DFT results

r2SCAN gives Ba3Sc2Cu2O5S2 (space group I4/mmm, tetragonal) (-2.25% uniaxial strain along [001], other dimensions held) a static dielectric constant of 21. r2SCAN-L predicts that Y2ZnSi (space group Amm2) (remark: doubtful: it includes the strain energy of another functional's geometry) has a formation energy of -0.6 eV/atom. PBEsol gives BeMg2Zn2Te5 (space group R3m, rhombohedral) (-1.2% uniaxial strain along [1-100]) a volume of 29 Å³/atom. MACE-MPA-0 (machine-learned potential) predicts that ScPtPdIn (space group F-43m, cubic) (-1.2% biaxial strain in the (111) plane) has a lowest optical phonon at the zone centre (negative if imaginary) of 74.21 cm⁻¹.